Computed values

| formula | system | functional | remark | result |
|---|---|---|---|---|
| amorphous InGaZnO4 | O atom (neighbours Ga at 1.85 Å (which has 4 O), In at 2.09 Å (5 O), In at 2.23 Å (5 O); 2.83 Å from the defect) at an O vacancy (charge +2; the missing O was bonded to 3 In and 1 Ga; nearest metals In at 2.2 Å, Ga at 2.2 Å, In at 2.4 Å, In at 2.9 Å and Zn at 3.5 Å), broadening of 1 eV, energy axis shifted so the ZnO peak matches experiment | r2SCAN with a full core hole | not checked against measurements; a learned potential made the glass | O K-edge σ_abs at peak 1 of 4 1.00 Mb; X-ray absorption cross-section σ at the 2nd of 4 O K-edge peaks 0.85 Mb; O K-edge XANES peak cross-section (peak 3 of 4) 0.67 Mb; absolute height of the 4th of 4 oxygen K-edge XAS peaks 0.33 Mb |
| amorphous In2O3 | O atom (neighbours In at 2.04 Å (which has 5 O), In at 2.07 Å (5 O), In at 2.16 Å (5 O); 2.89 Å from the defect) at an O vacancy (charge 0; the missing O was bonded to 4 In; nearest metals In at 1.6 Å, In at 2.1 Å, In at 2.1 Å and In at 2.7 Å), 1 eV broadening, energy scale calibrated to ZnO's measured peak | r2SCAN with half a core hole | not checked against measurements; a learned potential made the glass; it may ionize in a larger cell | O K-edge σ_abs at peak 1 of 3 1.10 Mb; X-ray absorption cross-section σ at the 2nd of 3 O K-edge peaks 0.80 Mb; O K-edge XANES peak cross-section (peak 3 of 3) 0.47 Mb |
| amorphous In-Ga-Zn-O (In:Ga:Zn = 2:1:2) | O atom (neighbours Zn at 1.94 Å (which has 4 O), Zn at 2.05 Å (4 O), In at 2.15 Å (6 O), In at 2.21 Å (5 O)), quenched structure 4, no defects, broadening of 1 eV, energy axis shifted so the ZnO peak matches experiment | r2SCAN with a full core hole | not checked against measurements; a learned potential made the glass | O K-edge σ_abs at peak 1 of 2 0.81 Mb; X-ray absorption cross-section σ at the 2nd of 2 O K-edge peaks 1.09 Mb |
| amorphous Ga2O3 | mean spectrum of 8 random O atoms, quenched structure 2, no defects, broadening of 1 eV, energy axis shifted so the ZnO peak matches experiment | LAK with a full core hole on r2SCAN geometries | not checked against measurements; a learned potential made the glass | O K-edge σ_abs at peak 1 of 2 1.18 Mb; X-ray absorption cross-section σ at the 2nd of 2 O K-edge peaks 0.78 Mb |
| amorphous In-Ga-Zn oxide (In:Ga:Zn = 4:2:3) | O atom (neighbours Zn at 2.06 Å (which has 4 O), In at 2.14 Å (6 O), In at 2.15 Å (6 O), In at 2.20 Å (5 O)), defect-free, quenched sample 1, 1 eV broadening, energy scale calibrated to ZnO's measured peak | LAK with a full core hole on r2SCAN geometries | not checked against measurements; a learned potential made the glass | O K-edge σ_abs at peak 1 of 5 1.13 Mb; X-ray absorption cross-section σ at the 2nd of 5 O K-edge peaks 0.69 Mb; O K-edge XANES peak cross-section (peak 3 of 5) 0.73 Mb; absolute height of the 4th of 5 oxygen K-edge XAS peaks 0.47 Mb; absolute height of the 5th of 5 oxygen K-edge XAS peaks 0.46 Mb |
| amorphous In-Ga-Zn oxide (In:Ga:Zn = 1:2:1) | O atom (neighbours Ga at 1.88 Å (which has 4 O), Zn at 1.92 Å (4 O), Zn at 1.95 Å (4 O)), defect-free, quenched sample 4, 1 eV broadening, energy scale calibrated to ZnO's measured peak | r2SCAN with a full core hole | not checked against measurements; a learned potential made the glass | O K-edge σ_abs at peak 1 of 2 1.21 Mb; X-ray absorption cross-section σ at the 2nd of 2 O K-edge peaks 0.63 Mb |
| amorphous In-Ga-Zn-O (In:Ga:Zn = 4:1:1) | O atom (neighbours Ga at 1.85 Å (which has 4 O), In at 2.16 Å (6 O), In at 2.16 Å (5 O); 2.09 Å from the defect) at an O vacancy (charge +2; the missing O was bonded to 2 In and 1 Ga; nearest metals In at 2.1 Å, In at 2.2 Å, Ga at 2.2 Å, In at 3.2 Å and In at 3.9 Å), broadening of 1 eV, energy axis shifted so the ZnO peak matches experiment | r2SCAN with half a core hole | not checked against measurements; a learned potential made the glass | O K-edge σ_abs at peak 1 of 4 1.45 Mb; X-ray absorption cross-section σ at the 2nd of 4 O K-edge peaks 0.76 Mb; O K-edge XANES peak cross-section (peak 3 of 4) 0.76 Mb; absolute height of the 4th of 4 oxygen K-edge XAS peaks 0.83 Mb |
| amorphous In-Ga-Zn oxide (In:Ga:Zn = 1:1:2) | O atom (neighbours Ga at 1.87 Å (which has 4 O), Zn at 2.01 Å (4 O), Ga at 2.15 Å (5 O), In at 2.22 Å (5 O)), defect-free, quenched sample 3, 1 eV broadening, energy scale calibrated to ZnO's measured peak | r2SCAN with a full core hole | not checked against measurements; a learned potential made the glass | O K-edge σ_abs at peak 1 of 3 1.02 Mb; X-ray absorption cross-section σ at the 2nd of 3 O K-edge peaks 1.01 Mb; O K-edge XANES peak cross-section (peak 3 of 3) 1.01 Mb |
| amorphous In-Ga oxide (In:Ga = 1:1) | O atom (neighbours Ga at 1.86 Å (which has 4 O), In at 2.12 Å (5 O), In at 2.24 Å (6 O), In at 2.59 Å (6 O)), defect-free, quenched sample 2, 1 eV broadening, energy scale calibrated to ZnO's measured peak | r2SCAN with a full core hole | not checked against measurements; a learned potential made the glass | O K-edge σ_abs at peak 1 of 3 1.11 Mb; X-ray absorption cross-section σ at the 2nd of 3 O K-edge peaks 0.84 Mb; O K-edge XANES peak cross-section (peak 3 of 3) 0.37 Mb |
| amorphous In-Ga-Zn oxide (In:Ga:Zn = 1:3:2) | O atom (neighbours Zn at 1.94 Å (which has 4 O), In at 2.05 Å (6 O), Zn at 2.07 Å (6 O), Zn at 2.14 Å (5 O)), defect-free, quenched sample 2, 1 eV broadening, energy scale calibrated to ZnO's measured peak | LAK with a full core hole on r2SCAN geometries | not checked against measurements; a learned potential made the glass | O K-edge σ_abs at peak 1 of 2 1.03 Mb; X-ray absorption cross-section σ at the 2nd of 2 O K-edge peaks 0.74 Mb |
| amorphous In-Ga-Zn oxide (In:Ga:Zn = 5:1:3) | O atom (neighbours Zn at 1.98 Å (which has 4 O), Zn at 1.98 Å (4 O), Zn at 2.00 Å (4 O), In at 2.16 Å (6 O)), defect-free, quenched sample 1, 1 eV broadening, energy scale calibrated to ZnO's measured peak | r2SCAN with a full core hole | not checked against measurements; a learned potential made the glass | O K-edge σ_abs at peak 1 of 2 0.79 Mb; X-ray absorption cross-section σ at the 2nd of 2 O K-edge peaks 1.02 Mb |
| amorphous In-Ga-Zn-O (In:Ga:Zn = 5:1:6) | O atom (neighbours Zn at 2.00 Å (which has 4 O), In at 2.10 Å (5 O), In at 2.11 Å (6 O), Zn at 2.13 Å (4 O); 2.59 Å from the defect) at an O vacancy (charge 0; the missing O was bonded to 2 In and 2 Zn; nearest metals In at 1.4 Å, Zn at 2.2 Å, Zn at 2.6 Å, Zn at 2.6 Å and In at 2.7 Å), broadening of 1 eV, energy axis shifted so the ZnO peak matches experiment | r2SCAN with a full core hole | not checked against measurements; a learned potential made the glass | O K-edge σ_abs at peak 1 of 3 1.04 Mb; X-ray absorption cross-section σ at the 2nd of 3 O K-edge peaks 0.71 Mb; O K-edge XANES peak cross-section (peak 3 of 3) 0.47 Mb |
| amorphous In-Ga-Zn oxide (In:Ga:Zn = 10:1:1) | O atom (neighbours In at 2.10 Å (which has 5 O), In at 2.10 Å (5 O), In at 2.19 Å (6 O)), defect-free, quenched sample 2, 1 eV broadening, energy scale calibrated to ZnO's measured peak | r2SCAN with half a core hole | not checked against measurements; a learned potential made the glass | O K-edge σ_abs at peak 1 of 4 0.83 Mb; X-ray absorption cross-section σ at the 2nd of 4 O K-edge peaks 0.85 Mb; O K-edge XANES peak cross-section (peak 3 of 4) 1.17 Mb; absolute height of the 4th of 4 oxygen K-edge XAS peaks 0.36 Mb |
| amorphous In-Ga-Zn-O (In:Ga:Zn = 1:3:6) | O atom (neighbours Ga at 1.82 Å (which has 4 O), Zn at 1.97 Å (5 O), In at 2.03 Å (6 O)), quenched structure 4, no defects, broadening of 1 eV, energy axis shifted so the ZnO peak matches experiment | r2SCAN with half a core hole | not checked against measurements; a learned potential made the glass | O K-edge σ_abs at peak 1 of 3 0.71 Mb; X-ray absorption cross-section σ at the 2nd of 3 O K-edge peaks 1.18 Mb; O K-edge XANES peak cross-section (peak 3 of 3) 0.42 Mb |
| amorphous In-Ga-Zn-O (In:Ga:Zn = 3:1:2) | O atom (neighbours Ga at 1.86 Å (which has 5 O), Zn at 1.96 Å (4 O), In at 2.08 Å (6 O); 2.16 Å from the defect) at an O vacancy (charge +2; the missing O was bonded to 2 In and 1 Ga; nearest metals In at 2.2 Å, In at 2.5 Å, Ga at 3.0 Å, Ga at 3.1 Å and In at 3.3 Å), broadening of 1 eV, energy axis shifted so the ZnO peak matches experiment | r2SCAN with half a core hole | not checked against measurements; a learned potential made the glass; includes a lasting rearrangement of the glass | O K-edge σ_abs at peak 1 of 2 1.12 Mb; X-ray absorption cross-section σ at the 2nd of 2 O K-edge peaks 0.97 Mb |
| amorphous indium-zinc oxide (1:3 In:Zn) | O atom (of a hydroxyl; neighbours Zn at 1.97 Å (which has 4 O), Zn at 2.07 Å (4 O), Zn at 2.15 Å (4 O); H at 1.006 Å; 1.01 Å from the defect) at interstitial H (charge +1; as a hydroxyl; nearest metals Zn at 2.4 Å, Zn at 2.5 Å, Zn at 2.6 Å, In at 2.7 Å and Zn at 2.8 Å), broadening of 1 eV, energy axis shifted so the ZnO peak matches experiment | LAK with a full core hole on r2SCAN geometries | not checked against measurements; a learned potential made the glass; includes a lasting rearrangement of the glass | absorption cross-section at the only O K-edge peak 1.46 Mb |